First-principles data

PBEsol+DMFT run on L12 TiAl3 (Pm-3m), -2% uniaxial strain along [110] finished: computed band gap = 0.0 eV [experiment: unstrained TiAl3 (phase not stated): band gap 0 eV (metallic, no gap)]
GFN1-xTB (tight binding) run on orthorhombic HgCdCu4Br8 (Amm2) (remark: without LO-TO splitting) finished: highest zone-center phonon = 193 cm-1
DFT (PBEsol) run on monoclinic MoCa3O6 (C2/m) finished: electron effective mass = 1.13 m_e
r2SCAN meta-GGA run on tetragonal Cu2CsP (I41/amd), at a pressure of 1 GPa finished: volume = 29 Å³/atom
MACE-MPA-0 (machine-learned potential) run on SrMg2Bi2O8 (R-3) finished: bulk modulus = 50 GPa
DFT (PBEsol) run on tetragonal Ni2LaGe2 (I4/mmm) finished: density = 7.895 g/cm³, mean distance to the nearest neighbour = 2.533 Å, lattice constant a = 4.141 Å, lattice constant c = 9.849 Å, mean distance from the La site to its 16 nearest neighbours = 3.216 Å [experiment: a = 4.187, c = 9.918 Å (CeAl2Ga2 type)]
MVS run on L12 Pt3Fe (remark: not the ground state) finished: magnetic moment = 1.3 μB/atom [experiment: Pt3Fe (disordered, Fm-3m): saturation moment per atom 1 μB (disordered by plastic deformation, 24.9 at.% Fe)]
HSE06 hybrid DFT run on CaCu2O3 (Pmmn), +1% biaxial strain in the (001) plane finished: volume = 12 Å³/atom
HSE12s run on Ca3TeO6 (R-3) finished: volume = 13 Å³/atom
r2SCAN+rVV10 run on orthorhombic NiRuIrMgC (Pmmm) finished: density of states within about 0.2 eV of the Fermi level = 0.791 states/eV per atom
HSE06 hybrid DFT run on rhombohedral Sn3Ge2SiN8 (R3m), under uniaxial strain of +0.5% in the [1-100] direction finished: electron effective mass = 0.24 m_e
PET-OMat-S (machine-learned potential) run on NaAc2OsSe6 (Fm-3m) (remark: without LO-TO splitting) finished: highest zone-center phonon = 298 cm-1